At the r²SCAN level, tetragonal MoLu2O6 (space group I-42m, no. 121) (remark: signs depend on the cell's orientation) shows a second-order NLO tensor element d14 of 1.78 pm/V.

At the r2SCAN+rVV10 level, SrCaZnSbP (space group Cmc21) shows a Zn rms displacement from equilibrium along a, ⟨u_a²⟩^(1/2), at 298 K of 0.098 angstrom, a Zn rms displacement from equilibrium along b, ⟨u_b²⟩^(1/2), at 298 K of 0.132 angstrom, an rms vibrational amplitude of zinc in the c direction at 298 K of 0.120 angstrom, a Sb rms displacement from equilibrium along a, ⟨u_a²⟩^(1/2), at 298 K of 0.089 angstrom, a Sb rms displacement from equilibrium along b, ⟨u_b²⟩^(1/2), at 298 K of 0.100 angstrom and an rms vibrational amplitude of antimony in the c direction at 298 K of 0.106 angstrom.

According to PBEsol+U, triclinic SrV3B4O12 (space group P1, no. 1) has a max. thickness-shear k² of 3.3 %, a maximum effective transverse piezoelectric coefficient e31,f of 0.89 C/m² and a largest energy harvesting figure of merit e31,f²/ε of 5.8 GPa.

According to r²SCAN, orthorhombic WLa2O6 (space group Pmn2_1, no. 31) has a longitudinal piezoelectric e constant maximised over direction of 0.35 C/m², a maximum longitudinal piezoelectric strain constant of 2.5 pC/N, a maximum shear piezoelectric charge constant of 4.7 pC/N, a magnitude of dh of 2.1 pC/N, a maximum longitudinal piezoelectric voltage coefficient g33* of 11.2 mV m/N and a highest electromechanical coupling constant K² (thickness mode) of 0.3 %.

At the r²SCAN level, tetragonal rubidium tetraperoxotantalate (space group I-42m, no. 121) (remark: signs depend on the cell's orientation) shows a clamped-ion electro-optic coefficient r63 of 0.38 pm/V and a clamped-ion electro-optic coefficient r41 of 0.37 pm/V.

According to HSE06 with spin–orbit coupling, tetragonal Ag6GeO8S (space group I4_1/amd, no. 141) has a Seebeck coefficient S (undoped, DOS scattering, 600 K) of -591 μV K⁻¹ and a Seebeck coefficient S (undoped, DOS scattering, 900 K) of -433 μV K⁻¹.

At the r2SCAN with spin–orbit coupling level, electrons in MgSn2O5 (space group Cmcm) shows a maximum power factor divided by relaxation time at 300 K of 2.3 ×10¹⁰ W/(m K² s), a maximum power factor divided by relaxation time at 600 K of 6.2 ×10¹⁰ W/(m K² s) and a maximum power factor divided by relaxation time at 900 K of 11 ×10¹⁰ W/(m K² s).

According to r²SCAN, gunningite (ZnSO4·H2O) has a maximum phonon wavenumber of 3379 cm^-1, a frequency of the highest longitudinal optical (LO) mode at the Γ point of 3377 cm^-1, a phonon band centre of 750 cm^-1, a Debye temperature from the first moment of the phonon density of states of 1438 K, a widest phononic band gap of 1685 cm^-1 and a vibrational zero-point energy of 139.4 meV/atom.

At the r²SCAN level, orthorhombic NiBaGe (space group Pnma, no. 62) shows a ΔSC of 0.15 meV, a relative variation of the superconducting energy gap Δ of 100 %, a London magnetic penetration depth of 130 nm, a coherence length of 190 nm, an electronic specific heat coefficient γ including electron-phonon enhancement of 8.1 mJ/(K² mol of formula units) and a Fermi-level density of states g(EF) summed over spin of 0.75 per eV per atom.

According to r2SCAN+U, Rb2Nb6VCl18 (space group R-3) has an rms vibrational amplitude of rubidium in the c direction at 298 K of 0.151 angstrom, a u_rms of Rb perpendicular to c at 298 K of 0.172 angstrom, an rms vibrational amplitude of niobium in the c direction at 298 K of 0.083 angstrom, a u_rms of Nb perpendicular to c at 298 K of 0.085 angstrom, an rms vibrational amplitude of vanadium in the c direction at 298 K of 0.094 angstrom and a u_rms of V perpendicular to c at 298 K of 0.096 angstrom.

At the r²SCAN level, orthorhombic HfBa2OS3 (space group Immm, no. 71) shows a maximum phonon wavenumber of 687 cm^-1, a frequency of the highest longitudinal optical (LO) mode at the Γ point of 524 cm^-1, a phonon band centre of 184 cm^-1, a Debye temperature from the first moment of the phonon density of states of 353 K, a widest phononic band gap of 17 cm^-1 and a vibrational zero-point energy of 34.3 meV/atom.

At the r²SCAN level, trigonal V5Tl3O14 (space group P31m, no. 157) shows a max. polar LO freq. of 1050 cm^-1.

According to r2SCAN+rVV10, monoclinic Sr4PBr5 (space group C2/m, no. 12) has a single-axis rms displacement u_rms (Sr, 298 K) of 0.128 angstrom, a single-axis rms displacement u_rms (P, 298 K) of 0.107 angstrom and a single-axis rms displacement u_rms (Br, 298 K) of 0.159 angstrom.

According to r2SCAN+U, cubic manganese(II) hexafluorotitanate (space group Fm-3m, no. 225) has a net magnetic moment μ of 0.0 Bohr magnetons per atom.

At the r²SCAN level, tetragonal Pt4Mn (space group I4/m, no. 87) (remark: without LO-TO splitting) shows a highest Γ-point phonon frequency of 198 cm^-1.

According to r²SCAN, CsZn2(BO3)Cl2 (space group R32) has a calculated lowest direct bandgap of 4.81 eV.

According to HSE06 with spin–orbit coupling, hole-type charge carriers in tetragonal Zr2La2O5Se2 (space group I4/mmm, no. 139) has a Seebeck coefficient S at T = 900 K and doping concentration 1e+18 cm⁻³ of 580 μV K⁻¹, a Seebeck coefficient S at T = 900 K and doping concentration 1e+19 cm⁻³ of 383 μV K⁻¹, a Seebeck coefficient S at T = 900 K and doping concentration 1e+20 cm⁻³ of 194 μV K⁻¹ and a Seebeck coefficient S at T = 900 K and doping concentration 1e+21 cm⁻³ of 84 μV K⁻¹.

According to PBEsol+U, ZrNbO4 (space group I41md) has a centre of the most intense infrared absorption band of 455 cm^-1, an intensity of the strongest infrared line of 3688 km/mol, a sum of IR intensities of 9871 km/mol and a max. polar LO freq. of 763 cm^-1.

At the r²SCAN level, triclinic Ba2UO10P2 (space group P-1, no. 2) (at 300 K) shows an a-axis lattice thermal conductivity of a single 100 nm grain of 0.99 W/m-K, a κL ∥ b (within one 100 nm grain) of 0.88 W/m-K and a lattice thermal conductivity κL of an individual 100 nm crystallite along the c axis of 0.89 W/m-K.

At the r2SCAN with spin–orbit coupling level, electrons in delafossite YCuO2 (space group R-3m) shows a Seebeck coefficient S at T = 300 K and doping concentration 1e+18 cm⁻³ of -556 μV K⁻¹, a Seebeck coefficient S at T = 300 K and doping concentration 1e+19 cm⁻³ of -359 μV K⁻¹, a Seebeck coefficient S at T = 300 K and doping concentration 1e+20 cm⁻³ of -174 μV K⁻¹ and a Seebeck coefficient S at T = 300 K and doping concentration 1e+21 cm⁻³ of -57 μV K⁻¹.

According to r2SCAN+U, triclinic Cr3Sr4O9 (space group P1, no. 1) has an avg. on-site spring constant k of Sr of 125 N/m, an avg. on-site spring constant k of Cr of 377 N/m and an avg. on-site spring constant k of O of 180 N/m.

According to PBEsol on HSE06 bands, conduction electrons in wurtzite-derived Mg2PN3 has a highest phonon energy ħω_max of 140 meV.

According to r2SCAN+rVV10 and r2SCAN, orthorhombic ZnSrBaAs2 (space group Cmc2_1, no. 36) has a frequency of the most intense Raman mode of 92 cm^-1, a percent of the area under the Raman spectrum due to the strongest band of 13, a Raman scattering efficiency of the most intense mode of 910 ×10⁻⁹ per cm per sr, a combined scattering efficiency of all Raman-active modes of 7100 ×10⁻⁹ per cm per sr and an average high-frequency dielectric constant ε∞ of 9.48.

At the r²SCAN level, monoclinic BiP5 (space group P2_1/m, no. 11) (remark: has imaginary modes; may be too low, without LO-TO splitting) shows a maximum phonon wavenumber of 471 cm^-1.